| Crystal | Space group | Case | Functional | Result |
|---|---|---|---|---|
| r-BN | R3m | +3% shear strain between [1-100] and [11-20] | r2SCAN+rVV10 | conduction-band effective mass 0.48 mₑ |
| InCu3SrSe4 | Ama2 | - | DFT-PBEsol | V/N 22.4 Å^3/atom |
| InB7P6As2 | P3m1 | +0.8% biaxial strain parallel to (0001) | HSE06+D3(BJ) | computed VBM–CBM gap 0.00 eV |
| SnZn2Se4 | I-42m | - | DFT-HSE06 | computed direct band gap 1.846 eV |